amorphous ternary oxide containing indium and gallium in a mole ratio of 2 to 1, In atom (bonded to 5 O; 2.77 Å from the defect) at interstitial H (charge +1; as a hydroxyl; nearest metals Ga at 2.2 Å, Ga at 2.5 Å, In at 2.7 Å, In at 2.8 Å and Ga at 2.8 Å) by HSE06 on r²SCAN geometries (remark: such values missed their lab check, which had only other elements; a learned potential made the glass; the sign means little, as η is near 1) → ¹¹⁵In NMR quadrupolar coupling parameter C_Q -212 MHz
amorphous ternary oxide containing indium and zinc in a mole ratio of 2 to 1, In atom (bonded to 5 O; 3.94 Å from the defect) at an O vacancy with one H 3.8 Å away (charge -1; as H on metal; the missing O was bonded to 3 In and 1 Zn; the metals nearest to the vacant site are Zn at 1.8 Å, In at 1.8 Å, In at 2.2 Å, Zn at 2.9 Å and In at 3.2 Å) by r2SCAN meta-GGA (remark: such values missed their lab check, which had only other elements; a learned potential made the glass; it may ionize in a larger cell; metals trap two of the electrons, and in HSE06 such forms are almost never as stable as charge +1) → ¹¹⁵In NMR quadrupolar coupling parameter C_Q 324 MHz, EFG asymmetry parameter η 0.20